With hybrid DFT (HSE06), we obtain for the point defect Au_Al in luzonite Ga0.75Al0.25As (ordered alloy) a zero-phonon line for electron capture in charge state -1 of 0.85 eV, a structural relaxation energy after a defect of charge -1 captures an electron of 0.18 eV, a mean energy of the phonons coupled to electron capture by a center of charge -1 of 20 meV, a lower-bound Huang-Rhys factor for capture of an electron by the defect with charge -1 of 9.0, a classical electron capture barrier ΔE_b (initial charge -1) of 0.62 eV and an E_em (radiative e⁻ capture, initial charge -1) of 0.67 eV. Calculations on the point defect P_i in rhombohedral BTO with hybrid DFT (HSE06) (remark: a lower state may be missing; this method missed its lab check on levels) yield an E_ZPL (hole capture, initial charge +2) of 3.60 eV, a reorganization energy for hole capture by the q = +2 defect of 1.17 eV, a mean phonon energy of the q → q + 1 hole-capture transition with q = +2 of 88 meV, a lower bound on the Huang–Rhys factor S for hole capture in charge state +2 of 13.3, a crossing-point barrier for nonradiative multiphonon hole capture by the center in charge state +2 of 1.26 eV and a PL peak position for radiative hole capture by the +2 charge state of 2.43 eV.